Simulation summary

[DFT (r2SCAN)] Hf₂TaN₄ [Fd-3m, #227]: plasma frequency ωp = 3.55 eV, r.m.s. Fermi speed = 3.80 ×10⁵ m/s, electrical resistivity times electron MFP = 18.2 ×10⁻¹⁶ Ω m²
[DFT (r2SCAN)] Li₂PaUN₄ [I-4m2, #119]: energy above hull (E_hull) = 0.0 meV per atom, E_coh = 5.79 eV per atom, crystallographic density Dx = 8.21 g/cm3, formation enthalpy with spin-orbit coupling = -1.547 eV per atom